DFT results

DFT-r2SCAN gives LuAg2NaF8 (space group No. 97) a mean Bader charge (Na) of 0.92 e, a mean Bader charge (Ag) of 1.27 e, a mean Bader charge (Lu) of 2.39 e and a mean Bader charge (F) of -0.73 e.
r2SCAN+rVV10 predicts that PdY6Te5 (space group No. 12) has a mean Bader charge (Y) of 1.68 e, a mean Bader charge (Pd) of -2.70 e and a mean Bader charge (Te) of -1.48 e.